* TaZr3Ga2 (Fmm2): HSE12 calculated band gap 0.00 eV
* cubic Nb<sub>6</sub>IrNi (Pm-3): HSE06 calculated band gap 0.00 eV